- Si, tantalum at an interstitial site, total magnetic moment 2 μB for q = +1 and 1 μB for q = 0: r²SCAN + one-dimensional multiphonon theory with HSE06 coupling (remark: the spin is unsure; from an extrapolated curve; other routes probably dominate; such values missed their lab check badly, and real capture can be far faster) direct multiphonon capture cross-section at 300 K (electron capture at charge +1) 3.8e-18 cm², direct multiphonon capture cross-section at 300 K (hole capture at charge 0) 1.3e-18 cm²
- B2 NiAl: rev-vdW-DF2 formation energy -0.66 eV/atom [experiment: formation enthalpy = -120 kJ/mol (B2)]
- net reaction IrF6(gas) + 3 SiH(CH3)3(gas) → Ir(solid) + 3 SiF(CH3)3(gas) + 3 HF(gas): CCSD(T) with measured sublimation enthalpies reaction enthalpy at 298 K -12.25 eV
- amorphous In-Ga-Zn oxide (In:Ga:Zn = 1:4:1), Ga atom (neighbours O at 1.86, 1.88 and 1.89 Å; nearest metal Zn at 2.90 Å; 4.66 Å from the defect) with the most spin in its sphere at an O vacancy holding one H (charge 0; as H on metal; the missing O was bonded to 1 In and 3 Ga; nearest metals Ga at 1.8 Å, Ga at 2.0 Å, Ga at 2.4 Å, In at 2.5 Å and Ga at 3.3 Å): HSE06 on r²SCAN geometries (remark: not checked against measurements; a learned potential made the glass; this method's Ga and In couplings were 30 to 70% too small in two measured radicals; the isotropic part lacks core polarization; this form is never the stable one in HSE06) isotropic ⁶⁹Ga hyperfine coupling 2433 MHz, principal ⁶⁹Ga hyperfine value (smallest in size) 2356 MHz, principal ⁶⁹Ga hyperfine value (middle in size) 2358 MHz, principal ⁶⁹Ga hyperfine value (largest in size) 2585 MHz